Calculated properties

compound & symmetry & case & theory & remark & highest phonon wavenumber at q = 0 (without LO–TO splitting) [cm^-1] \\
\hline
CrB-type nickel monoboride & - & -4.5% uniaxial strain along [010] & HISS & without LO-TO splitting & 843 \\
ZnZr3N4 & I4/mmm & - & MACE-MPA-0 (machine-learned potential) & without LO-TO splitting & 374 \\
ZnCd2 & Fm-3m & - & HSE06 & without LO-TO splitting & 144 \\
AuSnSb2 & Cmmm & - & HSE06 & without LO-TO splitting & 136 \\
Cs2CaMgAs2 & P-4m2, #115 & - & vdW-DF3-opt1 & without LO-TO splitting & 245 \\
CaZn2AlSi & I-4m2, #119 & - & PBEsol & without LO-TO splitting & 274 \\
VSe (vanadium(II) selenide) & P-6m2, #187 & - & PBEsol & without LO-TO splitting & 312 \\
ZnAl2Se4 (zinc aluminum selenide) & I-42m, #121 & -1% biaxial strain in the (110) plane & PBEsol & without LO-TO splitting & 406 \\
1T-NbSe2 & P-3m1 & +3.6% shear strain between [11-20] and [0001] & HSE06+D3(BJ) & without LO-TO splitting & 335 \\
MgCd2Se3 & P-3m1, #164 & - & PBEsol & without LO-TO splitting & 261 \\
VSn & R-3m, #166 & on the lattice of SiSn & PBEsol & without LO-TO splitting & 541 \\
Cs2Li4PSb & Pmm2 & - & PET-MAD-S 1.6 (machine-learned potential) & without LO-TO splitting & 455 \\